Computed values

Pb5Se4Te in P-6m2 by GW (G0W0 from r2SCAN) => calculated minimum direct band gap 1.215 eV
trigonal NbV₅ in P-3m1, +1% uniaxial strain along [0001] by LDA+SOC => D(E) averaged from about 0.2 eV below to about 0.2 eV above EF 1.702 states/eV per atom
tetragonal Ta₇Co in I4/mmm by r2SCAN meta-GGA => density ρ 16.06 g cm⁻³, nearest-neighbor distance averaged over all atoms 2.789 Å, a 4.567 Å, c lattice constant 13.15 Å, average of the 8 shortest interatomic distances from the Co site 2.779 Å
monoclinic ZrSn₃Se₈ in Cm by r2SCAN+D3(BJ) => average of the 3 shortest interatomic distances from the Se site 2.712 Å
C6Cl8O4 in P-1 by r2SCAN+D3(BJ) => ΔEf -0.5 eV atom⁻¹
orthorhombic Mo₂Co₅Ir in Amm2 by HSE06 hybrid DFT => D(E) averaged from about 0.2 eV below to about 0.2 eV above EF 0.444 states/eV per atom, degree of spin polarisation around EF 11.99 %, maximum local spin moment 1.743 μB
orthorhombic Sr₂LiAgP₂ in Pmm2 by DFT (PBEsol) (remark: without LO-TO splitting) => highest-frequency Γ mode without LO–TO splitting 451 1/cm
trigonal InAl₃N₂P₂ in P3m1 by LAK => hole effective mass (harmonic mean over directions) 0.440 m_0